{"compound": "NdMgCu4(111) surface", "space_group": "F-43m", "method": "DFT (r2SCAN)", "surface energy [J/m²]": 1.3}
{"compound": "TiTaSe(001) surface", "space_group": "P4/nmm", "method": "vdW-DF-cx", "surface energy [J/m²]": 0.3}
{"compound": "Ca5Ga2As6(110) surface", "space_group": "Pbam", "method": "DFT (r2SCAN)", "surface energy [J/m²]": 0.7}
{"compound": "Y4Ga2O", "space_group": "P21/m", "system": "(011) surface", "method": "DFT (r2SCAN)", "surface energy [J/m²]": 1.1}
{"compound": "Ga2TeS2", "space_group": "I41md", "system": "(101) surface", "method": "DFT (r2SCAN)", "remark": "may be polar", "surface energy [J/m²]": 0.5}
{"compound": "CaNi5Zn7(010) surface", "space_group": "Imm2", "system": "treated as non-magnetic", "method": "DFT (r2SCAN)", "surface energy [J/m²]": 1.4}
{"compound": "manganese molybdate(1-10) surface", "space_group": "P-1", "method": "r²SCAN+U", "surface energy [J/m²]": 0.4}
{"compound": "MgSc2O4", "space_group": "Fd-3m", "system": "(311) surface", "method": "DFT (r2SCAN)", "surface energy [J/m²]": 1.6}
{"compound": "Lu2Ni2Al(013) surface", "space_group": "Immm", "system": "treated as non-magnetic", "method": "r²SCAN+rVV10", "surface energy [J/m²]": 1.8}
{"compound": "sodium tetracyanoborate(221) surface", "space_group": "Fd-3m", "method": "DFT (r2SCAN)", "surface energy [J/m²]": 0.2}
{"compound": "As2TeSe2", "space_group": "C2/m", "system": "(201) surface", "method": "DFT (r2SCAN)", "surface energy [J/m²]": 0.1}
{"compound": "CuCd2InSe4(31-1) surface", "space_group": "Cm", "method": "r²SCAN+rVV10", "surface energy [J/m²]": 0.5}
{"compound": "ZrTi2S(023) surface", "space_group": "Cmcm", "method": "DFT (r2SCAN)", "surface energy [J/m²]": 2.0}
{"compound": "GdTa3O9(101) surface", "space_group": "Pnma", "method": "DFT (r2SCAN)", "remark": "perhaps lowered by a distortion", "surface energy [J/m²]": 1.1}
{"compound": "Y3BiS6(10-1) surface", "space_group": "P21/m", "method": "DFT (r2SCAN)", "surface energy [J/m²]": 0.5}
{"compound": "NiPdAs(21-31) surface", "space_group": "P-62m", "system": "treated as non-magnetic", "method": "DFT (r2SCAN)", "surface energy [J/m²]": 0.9}
{"compound": "Zr2InC MAX phase(20-21) surface", "method": "r²SCAN+rVV10", "surface energy [J/m²]": 2.1}
{"compound": "Mg2GaPN4(230) surface", "space_group": "Pmn21", "method": "DFT (r2SCAN)", "surface energy [J/m²]": 1.6}
{"compound": "Sc2Ge(013) surface", "space_group": "Pnma", "method": "r²SCAN+rVV10", "surface energy [J/m²]": 1.5}
{"compound": "Mn4Fe3Al(010) surface", "space_group": "Immm", "method": "DFT (r2SCAN)", "surface energy [J/m²]": 2.1}
{"compound": "KPd5Sb3(041) surface", "space_group": "Cmcm", "method": "DFT (r2SCAN)", "surface energy [J/m²]": 0.8}
{"compound": "PrPdIn5(100) surface", "space_group": "P4/mmm", "method": "DFT (r2SCAN)", "surface energy [J/m²]": 0.8}
{"compound": "Ti2Zn2Al", "space_group": "Cmmm", "system": "(041) surface", "method": "DFT (r2SCAN)", "surface energy [J/m²]": 1.7}
{"compound": "sperrylite (platinum diarsenide)", "system": "(110)-oriented surface", "method": "DFT (r2SCAN)", "surface energy [J/m²]": 1.5}